GGA-PBEsol gives AlPt<sub>2</sub>Ba<sub>2</sub> in R-3m, #166 a lowest optical phonon frequency at Γ (imaginary shown as negative) of 48.80 1/cm.
GGA-PBEsol predicts that the Al<sub>3</sub>BN<sub>2</sub>P<sub>2</sub>(11-20) surface in P3m1, #156 (6.6-Å-thick slab) has an E<sub>vac</sub> − E<sub>CBM</sub> of 3.63 eV.
GGA-PBEsol predicts that a Fe dopant on a Ta site (FeTa) in Ta<sub>2</sub>O<sub>5</sub> in Cmmm, #65 (1/8 substitution) has a ΔE<sub>sub</sub> of 7.93 eV.
r²SCAN predicts that RbNaPb2Sb2 in Cm has a calculated E<sub>g</sub> of 0.30 eV.
WC predicts that the ZnNiPt<sub>2</sub>(100) surface in I4/mmm, #139 (5.8-Å-thick slab) has a calculated E<sub>g</sub> of 0.00 eV.
rev-vdW-DF2 predicts that SnCuO<sub>3</sub> in Pmma, #51 has a V/N of 11.9 A^3/atom.
HISS gives Te substituting for Ti in 1T-TiSe2 in P-3m1 (1 in 9) a DOS within ~0.4 eV of E<sub>F</sub> of 0.026 states/eV per atom.
rVV10 predicts that an isolated sheet of MgBrAt in C2/m, #12 (1L) has a valence band maximum below the vacuum level of 5.85 eV.